Within HSE06, interstitial Fe in zincblende gallium monoarsenide (charge +1, spin 3/2, about C3v symmetry, nucleus: As with 4 Ga at 2.47 to 2.53 Å and 1 Fe at 2.78 Å, 2.78 Å from the atom with the most spin, mean of 3 alike) (remark: the isotropic part lacks core polarization; in a test radical the isotropic part was over 25% off the all-electron value) is found to have a ⁷⁵As isotropic hfcc of 29.1 MHz and a ⁷⁵As dipolar hyperfine coupling A_dip (A∥ = A_iso + 2A_dip) of 1.74 MHz.